DFT results

Formula	Functional	Remark	log10 of the high-pressure-limit rate constant (cm³ molecule⁻¹ s⁻¹) at 100 °C	log10 of the high-pressure-limit rate constant (cm³ molecule⁻¹ s⁻¹) at 200 °C	log10 of the high-pressure-limit rate constant (cm³ molecule⁻¹ s⁻¹) at 300 °C	log10 of the high-pressure-limit rate constant (cm³ molecule⁻¹ s⁻¹) at 400 °C
protonolysis reaction Ga(C2H5)2F(g) + HF(g) → Ga(C2H5)F2(g) + C2H6(g)	transition-state theory with Eckart tunneling on PW6B95-D3(BJ)//ωB97X-D3(BJ)	the same calculation in ωB97M-V missed its lab check on rates	-17.1	-16.3	-15.7	-15.2
protonolysis reaction Zr(CH3O)2Cl2(g) + CH3OH(g) → Zr(CH3O)3Cl(g) + HCl(g)	transition-state theory with Eckart tunneling on PW6B95-D3(BJ)//ωB97X-D3(BJ)	the same calculation in ωB97M-V missed its lab check on rates	-16.8	-16.3	-16.0	-15.8
protonolysis reaction GeCl2F2(g) + HF(g) → GeClF3(g) + HCl(g)	transition-state theory with Eckart tunneling on PW6B95-D3(BJ)//ωB97X-D3(BJ)	the same calculation in ωB97M-V missed its lab check on rates	-26.7	-23.8	-21.9	-20.6